Computed values

When NaNpO₂(CO₃) [Pmn2₁, No. 31] is calculated with r2SCAN, the mean force-constant self-term for Na is 40 N/m, the mean force-constant self-term for Np is 609 N/m, the mean force-constant self-term for C is 908 N/m and the mean force-constant self-term for O is 328 N/m.
We ran r2SCAN+rVV10 and HSE06 on cubic perovskite cesium europium chloride and found that its high-frequency dielectric constant ε_∞ is 2.66, its n is 1.63, its birefringence is 0.000, its reflectance R (hν < E_g) is 0.057, its electronic polarisability is 14.8 Å³ per formula unit and its highest polar LO phonon frequency is 276 cm-1.